{"formula": "Na3As-type trisodium phosphide", "case": "point defect Te(P), 1 of 6 replaced", "xc": "PBEsol", "remark": "doubtful", "substitutional energy [eV]": -0.6}
{"formula": "ScInSiGeO7", "sg": "P1", "xc": "PBEsol", "volume [Å3/atom]": 12}
{"formula": "Mo3 N4 Ta1", "case": "thin (10-10)-oriented layer, approximately 7 Å thick", "xc": "PBEsol", "electronic density of states near the Fermi level (within about 0.2 eV) [states/eV per atom]": 0.566}
{"formula": "CsAlO2", "sg": "I41/amd", "case": "Hg substituting for Al, under -1% of biaxial strain in the (001) plane, 1 in 8", "xc": "PET-OMat-S (machine-learned potential)", "substitutional energy [eV]": 9.0}
{"formula": "Ge3 N8 Si3", "sg": "P-6", "case": "point defect O(N) (next to 3 Ge), 1 of 16 replaced", "xc": "PBEsol", "a-axis length [Å]": 7.927, "lattice parameter c [Å]": 3.009, "⟨d_NN⟩ (dopant site, 3-fold coordination) [Å]": 1.927, "relative change in mean atomic volume [%]": 1.694}
{"formula": "Al1 Cd2 Ga1 In2 O8", "sg": "R3m", "xc": "MACE-MPA-0 (machine-learned potential)", "formation energy from the elements [eV per atom]": -1.8}
{"formula": "α-Zr", "sg": "P63/mmc", "case": "neutral Zr vacancy, 36-atom cell, from the pure elements", "measured": "Zr (β (bcc), Im-3m): vacancy formation energy 1.75 eV", "xc": "LDA", "remark": "doubtful: it includes the strain energy of another functional's geometry", "formation energy [eV]": 2.5}
{"formula": "Cr1 Mo2", "sg": "I4/mmm", "xc": "PET-OMat-S (machine-learned potential)", "formation energy from the elements [eV per atom]": 0.1}
{"formula": "C4 Si3 Sn1", "sg": "P3m1", "case": "neutral point defect V(Sn), 32-atom host supercell", "xc": "PBE+D3(BJ)", "remark": "doubtful: the moment doesn't fit the electron count, so bands are partly filled on this k-mesh", "total magnetic moment per cell [μ_B]": 0.876, "highest spin moment of any atom [μ_B]": 0.797}
{"formula": "MoSTe", "sg": "P-3m1", "case": "sheet, 2 layers", "xc": "HSE06", "theoretical minimum vertical band gap [eV]": 1.941}
{"formula": "B2 S2 Te1", "sg": "P-3m1", "xc": "PBE+D3(BJ)", "a-axis length [Å]": 3.097, "lattice parameter c [Å]": 9.555, "density [g/cm^3]": 4.463, "mean nearest-neighbour (NN) spacing [Å]": 2.048, "average layer-to-layer distance [Å]": 9.555}
{"formula": "Co1 Ni1 Si2(010) surface", "sg": "Pmc2₁", "case": "t_film = 17.2 Å", "xc": "rev-vdW-DF2", "electronic density of states near the Fermi level (within about 0.2 eV) [states/eV per atom]": 0.416}
{"formula": "IrNiSi2", "sg": "Pmm2", "case": "(110) surface, 8.9 Å film", "xc": "PBEsol", "electronic density of states near the Fermi level (within about 0.2 eV) [states/eV per atom]": 0.321}
{"formula": "Al1 As3 Ga1 In2 P1(010) surface", "sg": "Cm", "case": "t_film = 6.2 Å", "xc": "PBEsol", "surface energy γ [J/m^2]": 0.7}
{"formula": "Al1 B5 N6", "sg": "R3", "case": "neutral point defect V(B) (site 1 of 3), 48-atom host supercell", "xc": "PW91", "total magnetic moment per cell [μ_B]": 1.004, "highest spin moment of any atom [μ_B]": 0.136}
{"formula": "CSi3", "sg": "P3m1", "case": "(11-20) surface, 10.1 Å film", "xc": "LDA", "work function Φ [eV]": 4.8}